Computed values

Calculations on monoclinic Ba3SrBe2As4 in Cm with PET-MAD-S 1.6 (machine-learned potential) yield a K0 of 39 GPa.
With PET-MAD-S 1.6 (machine-learned potential), we obtain for rhombohedral PbGeSi3 in R3m a ΔHf of 0.25 eV/atom.
Calculations on cubic Cd3Nd in Fm-3m with r2SCAN (remark: not the ground state) yield a ΔHf of -0.32 eV/atom.
With PBEsol, we obtain for orthorhombic Ti3Pt3GeSi2 in Imm2 a frequency of the lowest Γ-point optical mode (negative values denote imaginary frequencies) of 100.5 1/cm.
With MS1, we obtain for Ba4SbTe2I in I4/mmm a ΔHf of -1.75 eV/atom.
With PBEsol, we obtain for Ba2Au2AsP in Amm2 (remark: doubtful: it relaxed to a cell whose proportions differ from the given one's by over 8%) a theoretical energy band gap of 0.00 eV.
With PBEsol+D3(BJ), we obtain for monoclinic Na2CuGaF6 in C2/m (in the Ag2CuGaF6 lattice) (remark: without LO-TO splitting) a highest-frequency Γ mode without LO–TO splitting of 537 1/cm.
With PBEsol, we obtain for Sr3Hf2PbO9 in P-3m1 a frequency of the lowest Γ-point optical mode (negative values denote imaginary frequencies) of -151.7 1/cm, a mean clamped-ion dielectric constant of 4.641, a directionally averaged long-wavelength refractive index of 2.154 and a ne − no of -0.003.